DFT results

Q: What does PET-OMat-S (machine-learned potential) give for a (010) slab of AlIn<sub>2</sub>Sb<sub>3</sub> (Cm, No. 8) (thickness t = 11.5 Å)?
A: The surface energy is 0.25 J/m².

Q: What does PET-OMat-S (machine-learned potential) give for a (11-20) slab of Y<sub>3</sub>N<sub>2</sub> (R-3m, No. 166) (thickness t = 6.9 Å)?
A: The surface energy is 1.00 J/m².

Q: What does DFT (PBEsol) give for a (11-20) slab of Pb<sub>3</sub>MgS<sub>2</sub>Se<sub>2</sub> (R3m, No. 160) (thickness t = 8.2 Å)?
A: The surface energy is 0.36 J/m².

Q: What does DFT (PBEsol) give for a (11-20) slab of SnAg<sub>2</sub>La (P6<sub>3</sub>/mmc, No. 194) (thickness t = 11.9 Å)?
A: The surface energy is 1.00 J/m².

Q: What does DFT (r2SCAN) give for the (100) surface of WMoCr (P4/nmm) (7.6 Å film)?
A: The surface energy is 3.63 J/m².

Q: What does HSEsol give for a (100) slab of AgKSe (P4/nmm, No. 129) (thickness t = 8.9 Å) (remark: doubtful: it includes the strain energy of another functional's geometry)?
A: The surface energy is 0.37 J/m².

Q: What does GAM give for the (11-20) surface of KLuO2 (R-3m) (8.4 Å film) (remark: doubtful: it includes the strain energy of another functional's geometry)?
A: The surface energy is 1.14 J/m².

Q: What does vdW-DF3-opt1 give for a (001) slab of Ir<sub>8</sub>W (I4/mmm, No. 139) (thickness t = 7.7 Å) (remark: doubtful: it includes the strain energy of another functional's geometry)?
A: The surface energy is 3.59 J/m².

Task: estimate the hybrid DFT (HSE06) result for a (11-20) slab of Hf<sub>3</sub>ZrC<sub>2</sub>Sn<sub>2</sub> (P3m1, No. 156) (thickness t = 6.6 Å) (remark: doubtful: it includes the strain energy of another functional's geometry).
Answer: surface energy 2.20 J/m²

Task: estimate the WC result for a (101) slab of AgAu<sub>4</sub>Mn (P4/mmm, No. 123) (thickness t = 12.5 Å) (remark: not the ground state; doubtful: it includes the strain energy of another functional's geometry).
Answer: surface energy 1.40 J/m²

Q: What does DFT (PBEsol) give for the (11-20) surface of CoAl5 (P-3m1) (8.4 Å film)?
A: The surface energy is 1.43 J/m².

Task: estimate the DFT (r2SCAN) result for the (110) surface of Ta2WMn (P4/mmm) (4.4 Å film) (remark: doubtful).
Answer: surface energy 2.70 J/m²